Calculated properties

crystal; case; method; remark; result
free-standing (001) slab of tetragonal (P42/nmc) Hf0.5Zr0.5O2 with 4 cation layers; indices based on a 3.6 × 3.6 × 5.2 Å unit cell, layered Hf/Zr ordering, 2 adsorbed H2O per face, 26 Å² surface cell; r2SCAN+rVV10; "not checked against measurements; it may have no barrier to the lower form; only metastable"; "E_form from bulk monoclinic P21/c and free molecular H2O at 0 K 92.3 meV per cation; ΔE above the lowest-energy configuration found for the same film 73 meV per cation"
slab model of the orthorhombic Pbcn HfO2 (001) surface (free-standing, 6 cation layers); top and bottom surfaces each with 2 H2O added per 28 Å², Miller indices of the 4.9 × 5.7 × 5.2 Å cell; r2SCAN on r2SCAN+rVV10 geometries; not checked against measurements; "E_form from bulk monoclinic P21/c and free molecular H2O at 0 K 20.6 meV per cation; polymorph energy of the bulk from which the slab was cut, measured from the monoclinic (P21/c) bulk 92.7 meV per cation"